Within HSE06, vanadium replacing tantalum in tetragonal AgCu2TaSe4 [No. 111] is found to have a (0/-) CTL above the VBM of 1.38 eV and a (0/-) CTL below the CBM of 0.93 eV. The point defect Sn_Bi in monoclinic Ba2BiSbO6 [No. 12] was studied in DD-RSH-CAM, where its (+/-) CTL above the VBM equals 2.51 eV and its (+/-) CTL below the CBM equals 0.98 eV. Within r²SCAN with HSE06 band edges, the point defect Te_i in hexagonal BaGeTeO6 [No. 188] is found to have a (+/0) CTL above the VBM of 3.14 eV and a (+/0) CTL below the CBM of 1.81 eV. Within HSE06, the point defect S_As in orthorhombic Al5As3S3 [No. 25] (site 1c at 0.5 0 0.26) is found to have a (+/0) CTL above the VBM of 2.24 eV, a (+/0) CTL below the CBM of 0.07 eV, a (0/-) CTL above the VBM of 2.30 eV and a (0/-) CTL below the CBM of 0.01 eV. The point defect Ho_Zr in tetragonal Hf3ZrO8 [No. 121] was studied in HSE06 (remark: 4f levels left out), where its (+/-) CTL above the VBM equals 1.29 eV and its (+/-) CTL below the CBM equals 4.88 eV. The point defect Mg_i in wadsleyite (magnesium orthosilicate) was studied in HSE06 (remark: further charges may be stable), where its (2+/0) CTL above the VBM equals 5.28 eV and its (2+/0) CTL below the CBM equals 1.35 eV. Within r²SCAN with HSE06 band edges, the point defect Vac_Sc in zircon-type scandium vanadate [No. 141] is found to have a (+/-) CTL above the VBM of 1.20 eV, a (+/-) CTL below the CBM of 2.96 eV, a (-/3-) CTL above the VBM of 1.62 eV and a (-/3-) CTL below the CBM of 2.54 eV. Within DD-RSH-CAM, the point defect Sc_Bi in monoclinic perovskite bismuth scandate is found to have a (0/2-) CTL above the VBM of 4.16 eV and a (0/2-) CTL below the CBM of 0.33 eV.